Computed values

Task: estimate the r2SCAN result for H_i point defect near the interface of a-HfO2 on a-In2O3 (0.5 Å inside a-HfO2 from interface 2, coordinated by 1 O (q = +1) or 2 In (q = -1), E_F = E_V of a-In2O3, H2 molecule reference) (remark: one site in one model; its depth differs with its charge; not checked against measurements).
Answer: defect formation energy E_f for q = +1 -2.01 eV and defect formation energy E_f for q = -1 3.23 eV

Q: What does HSE06 give for N on O's site in amorphous Ga-Zn oxide (Ga:Zn = 1:1) (at an O site originally bonded to Ga at 1.89 Å, Zn at 1.94 Å, Zn at 1.97 Å, Zn at 2.05 Å, Fermi level at the conduction band minimum, against ½N2 and ½O2) (remark: a learned potential made the glass; not checked against measurements, and a related check on crystals missed; a single hole may be bound too weakly; one site in one model)?
A: The E^f (q = 0) is 4.78 eV.

Task: estimate the HISS result for Cl_O in amorphous Ga-Zn oxide (Ga:Zn = 1:5) (O site initially coordinated by four Zn (1.96, 2.00, 2.02, 2.03 Å), Fermi level at the CBM, chemical potentials from ½Cl2 and ½O2) (remark: a learned potential made the glass; not checked against measurements; one site in one model; the ion has left its site, so it's more like an interstitial near a neutral vacancy).
Answer: E^f (q = -1) 3.29 eV

Q: What does RPBE//rev-vdW-DF2 give for atomic H on H-precovered Rh(111) (5.1 H/nm²) (cell cross-section 1.57 nm^2) (remark: the same calculation in rev-vdW-DF2 missed its lab check on clean surfaces)?
A: The reaction energy of formation from gaseous H2 is -0.35 eV.

Q: What does optB88-vdW//rev-vdW-DF2 give for (CH3)3CN adsorbed on O-precovered Mo(110) with 9.1 O atoms per nm² (cell cross-section 1.75 nm^2) (remark: the same calculation in rev-vdW-DF2 missed its lab check on clean surfaces)?
A: The formation energy taking CH4(g), NH3(g) and H2(g) as reference states is 0.93 eV.

Task: estimate the HISS result for O_i point defect near the interface of a-HfO2 on a-InGaZn4O7 (0.5 Å into the amorphous InGaZn4O7 from interface 1, bonded to 1 Ga + 1 Hf + 1 O at charge 0, bonded to 1 Ga + 1 Hf + 2 Zn at charge -2, Fermi level at the VBM of amorphous InGaZn4O7, against O2 molecules) (remark: one site in one model; not checked against measurements).
Answer: defect formation energy E_f for q = 0 0.36 eV, defect formation energy E_f for q = -1 3.26 eV and defect formation energy E_f for q = -2 5.46 eV

Q: What does r2SCAN+rVV10//rev-vdW-DF2 give for atomic O adsorbed on Si-terminated C54-TiSi2(111) (remark: the same calculation in rev-vdW-DF2 missed its lab check)?
A: The formation energy relative to H2O(g) and H2(g) is -1.12 eV.

Q: What does optB88-vdW//rev-vdW-DF2 give for Ru(CH3C(O)CHC(CH2)O)(acac)2 adsorbed on Ru(0001) precovered with 15.7 Si per nm² (1.59 nm² cell, acac: acetylacetonate) (remark: the same calculation in rev-vdW-DF2 missed its lab check on clean surfaces; the search may have missed a lower arrangement of the layer)?
A: The formation energy (reference phases: Ru(s), CH4(g), H2O(g), H2(g)) is 13.21 eV.